DFT results

zircon (ZrSiO<sub>4</sub>), nitrogen-for-oxygen substitution, charge -1 by r2SCAN meta-GGA (remark: such values missed their lab check, which had only other elements) -> initial-state Zr 3d core-level binding energy shift relative to the pristine crystal for an atom 2.0 Å from the defect center -1.00 eV, initial-state Zr 3d core-level binding energy shift relative to the pristine crystal for an atom 2.2 Å from the defect center -0.79 eV
ordered Hf<sub>0.5</sub>Zr<sub>0.5</sub>O<sub>2</sub> (Pc, no. 7), gold-for-hafnium substitution, polar orthorhombic phase, Hf and Zr in alternate (001) planes, charge -1 by r2SCAN meta-GGA (remark: such values missed their lab check, which had only other elements) -> initial-state Zr 3d core-level binding energy shift relative to the pristine crystal for an atom 3.3 Å from the defect center -0.18 eV, initial-state Zr 3d core-level binding energy shift relative to the pristine crystal for an atom 3.4 Å from the defect center -0.04 eV, zirconium 3d initial-state core-level shift (CLS) in binding energy with respect to the pristine crystal, for the one atom with the lower value among 2 inequivalent types 3.5 Å from the center of the defect -0.24 eV, initial-state Zr 3d core-level shift (CLS, binding-energy scale) from pristine bulk for one atom in the shell 3.5 Å from the defect center, higher in value of the shell's 2 site classes -0.06 eV
monoclinic ZrO<sub>2</sub> (P2<sub>1</sub>/c, no. 14), oxygen-site vacancy adjacent to a fluorine-for-oxygen substitution, charge -1, on the O site with 4 Zr at 2.15 to 2.27 Å and the O site with 3 Zr at 2.05 to 2.16 Å by r2SCAN meta-GGA (remark: such values missed their lab check, which had only other elements) -> initial-state Zr 3d core-level binding energy shift relative to the pristine crystal for an atom 1.3 Å from the defect center -1.33 eV, initial-state Zr 3d core-level binding energy shift relative to the pristine crystal for an atom 2.4 Å from the defect center -0.89 eV, initial-state Zr 3d core-level binding energy shift relative to the pristine crystal for an atom 2.6 Å from the defect center -1.00 eV, initial-state Zr 3d core-level binding energy shift relative to the pristine crystal for an atom 3.0 Å from the defect center 0.07 eV, initial-state Zr 3d core-level binding energy shift relative to the pristine crystal for an atom 3.5 Å from the defect center 0.04 eV, initial-state Zr 3d core-level binding energy shift relative to the pristine crystal for an atom 3.7 Å from the defect center -0.65 eV